B2 CuZn, (110) facet, t_film = 18.8 Å | PBE | surface formation energy 1.09 J m⁻²
Al2Cu (Immm), (001) facet, t_film = 12.4 Å | r²SCAN+D3(BJ) (remark: doubtful: it includes the strain energy of another functional's geometry) | surface formation energy 1.33 J m⁻²
TiSi (Cmmm), (010) surface, 12.3 Å film | PBE (remark: doubtful: it includes the strain energy of another functional's geometry) | surface formation energy 1.11 J m⁻²
InSe (Pnnm), (010) facet, t_film = 11.1 Å | PBE+D3(BJ) (remark: doubtful: it includes the strain energy of another functional's geometry) | surface formation energy 0.67 J m⁻²